Simulation summary

- Ca$_{2}$Cu$_{2}$AsSb (space group P$\bar{6}$m2), +2.4% biaxial strain in the (10-10) plane, other dimensions held: HSE (remark: doubtful) calculated E$_{g}$ 0.26 eV
- CaMgSe$_{2}$ (space group R3m): DD-RSH-CAM calculated E$_{g}$ 3.42 eV